First-principles data

[PBEsol ΔSCF on r2SCAN geometries] amorphous Ta2O5 between TiN(001) electrodes with 5.2 more O per nm², mean line of the regular Ti atoms inside the electrode in a stack (remark: one small model of the interface): Ti 2p3/2 core-level binding energy referenced to E_F and calibrated against one experimental peak = 455.50 eV
[r2SCAN ΔSCF] orthorhombic Hf0.5Zr0.5O2 between TiN(111) electrodes with 5.6 more O per nm², Ti atom (bonded to 3 N at 2.08 to 2.09 Å and 2 O at 2.17 to 2.29 Å; 3.5 Å from the defect's centre; in the electrode's outer plane that the polarization points towards) at F on O's site (2.0 Å into the orthorhombic Hf0.5Zr0.5O2 from the electrode's outer plane that the polarization points towards) in a stack (remark: atoms' shifts narrowly missed their lab check; one small model of the interface; the oxide has a head-to-head domain wall): Ti 2p3/2 core-level binding energy referenced to E_F and calibrated against one experimental peak = 454.67 eV, Ti 2p XPS chemical shift from the mean line of the electrode interior in the defect-free stack = -0.48 eV
[r2SCAN ΔSCF on r2SCAN+rVV10 geometries] TiN(111), with a full layer of O in the places of the next N, and H on one O in three, surface Ti atom (bonded to 3 O, and to 2 Cl of the adsorbate; 1.0 Å above the adsorbate-free surface's top heavy atom) beside reacted Cl2 (split into 2 × Cl (on Ti)), coverage 1.08 per nm² (remark: its lab check passed, but had no case like this; an idealized termination; its calibration, in a metal, may not carry over; other products may be lower): Ti 2p3/2 core-level binding energy relative to E_F (calibrated against one experimental peak) = 456.06 eV
[PBEsol ΔSCF on r2SCAN+rVV10 geometries] bare C54-TiSi2(001), surface Ti atom (bonded to 7 Si, and to N and Ta of the adsorbate; 0.1 Å above the adsorbate-free surface's top heavy atom) beside reacted Ta(NtBu)(NEt2)3 (split into C12H29N3Ta (on Si and Ti) and C4H10N (on Si and Ti)), coverage 0.64 per nm² (remark: its lab check passed, but had no case like this; the thin slab distorts; the surface is metastable, as it has a lower form; its calibration, in a metal, may not carry over; other products may be lower): Ti 2p3/2 core-level binding energy relative to E_F (calibrated against one experimental peak) = 453.88 eV
[PBEsol ΔSCF on r2SCAN+rVV10 geometries] β-Si3N4(0001) (6.0 NH2/nm², 6.0 NH/nm²), Ti atom (in C6H18N3Ti; bonded to 3 N, and to N of the surface) of the adsorbed product of the step N-H* + Ti(NMe2)4 → N-Ti(NMe2)3* + HNMe2, adsorbed at an areal density of 0.67/nm² (remark: its lab check passed, but had no case like this; its calibration, in a metal, may not carry over; the product may have lower forms; less sure, as electrons probably drifted into a level that the hole pulls down; less sure for a transition metal in a compound): Ti 2p3/2 core-electron binding energy (CEBE) from the adsorbate-free substrate's vacuum level on a scale anchored to one measured line = 459.69 eV
[r2SCAN ΔSCF] amorphous ZrO2 between TiN(001) electrodes, Ti atom (bonded to 5 N at 2.08 to 2.13 Å and 1 O at 2.13 Å; in the electrode's outer plane) in a stack (remark: atoms' shifts narrowly missed their lab check; one small model of the interface; the stack has a lower, rebuilt form): Ti 2p3/2 core-level binding energy referenced to E_F and calibrated against one experimental peak = 455.39 eV, relative Ti 2p binding energy (mean line inside the electrode set to zero) = 0.26 eV
[PBEsol ΔSCF on r2SCAN+rVV10 geometries] OH-terminated amorphous Al2O3 (7.2 OH nm⁻²), Ti atom (bonded to 4 Br, and to 2 O of the surface) of intact adsorbed TiBr4, adsorbed at an areal density of 0.90/nm² (remark: its lab check passed, but had no case like this; one small patch, and a learned potential made the glass; the surface is metastable, as it has a lower form; partly dissociated, with a bond stretched by over 18%; its calibration, in a metal, may not carry over; a bond of the surface opens; less sure, as electrons probably drifted into a level that the hole pulls down; less sure for a transition metal in a compound): Ti 2p3/2 core-electron binding energy (CEBE) from the adsorbate-free substrate's vacuum level on a scale anchored to one measured line = 462.19 eV
[HSE06 ΔSCF on r2SCAN+rVV10 geometries] clean (101) face of TiO2 in the anatase structure, surface Ti atom (bonded to 5 O, and to N of the adsorbate; 0.8 Å below the adsorbate-free surface's top heavy atom; one of 2 alike) beside the adsorbed product of the step Hf(NMe2)4 → Hf(NMe2)3* + NMe2*, adsorbed at an areal density of 0.86/nm² (remark: its lab check passed, but had no case like this; its calibration, in a metal, may not carry over; the product may have lower forms; less sure, as electrons probably drifted into a level that the hole pulls down; less sure for a transition metal in a compound): Ti 2p3/2 core-electron binding energy (CEBE) from the adsorbate-free substrate's vacuum level on a scale anchored to one measured line = 463.39 eV